Computed values

According to r2SCAN, GaSc2Y [Cmcm, #63] has a magnetization of 0.26 T and a Fermi-level spin polarization of 24 %.
According to r2SCAN, La11Fe4Ge6 [C2/m] has a magnetization of 0.045 T and a Fermi-level spin polarization of 38 %.
At the r2SCAN level, Y2HfInN [P4/mmm] shows a magnetization of 0.091 T and a Fermi-level spin polarization of 15 %.
According to r2SCAN+U, Fe2CuSr3O9 [P-3m1, #164] has a magnetization of 0.41 T and a Fermi-level spin polarization of -25 %.